| crystal | space group | functional | average volume per atom [Å³/atom] |
|---|---|---|---|
| Nb3V | Cmcm, No. 63 | r2SCAN meta-GGA | 17.2 |